{"formula": "clean rutile TiO₂(110) surface", "case": "surface Ti atom (bonded to 5 O, and to Cl of the adsorbate; 1.4 Å below the adsorbate-free surface's top heavy atom; one of 3 alike) beside the adsorbed product of the step HfCl4 → HfCl3* + Cl*, adsorbate coverage of 0.87 per nm²", "xc": "r2SCAN+rVV10", "remark": "the product may have lower forms", "shortest Ti-O bond distance [Å]": 1.86, "max. Ti-O bond distance [Å]": 1.99, "Ti–Cl(ads) bond length [Å]": 2.60}
{"formula": "TiN(111) covered by 2/3 ML O + 1/3 ML OH, both on the N sites that continue the bulk lattice", "case": "surface Ti atom (bonded to 3 O, and to 2 Cl of the adsorbate; 1.0 Å above the adsorbate-free surface's top heavy atom) beside reacted Cl2 (split into 2 × Cl (on Ti)), adsorbate coverage of 1.08 per nm²", "xc": "r2SCAN+rVV10", "remark": "an idealized termination; other products may be lower", "shortest Ti-O bond distance [Å]": 1.82, "max. Ti-O bond distance [Å]": 2.23, "shortest Ti–Cl bond length to the adsorbate [Å]": 2.30, "maximum Ti–Cl bond distance to the adsorbate [Å]": 2.31}
{"formula": "α-cristobalite SiO₂(101) surface with 4.9 single silanol groups per nm²", "case": "Ti atom (bonded to 4 O, and to O of the surface) of intact adsorbed Ti(OEt)4, adsorbate coverage of 0.61 per nm²", "xc": "r2SCAN+rVV10", "shortest Ti-O bond distance [Å]": 1.79, "max. Ti-O bond distance [Å]": 1.89, "titanium–oxygen bond distance to the surface [Å]": 2.43, "height above the topmost non-hydrogen atom of the adsorbate-free surface [Å]": 2.1}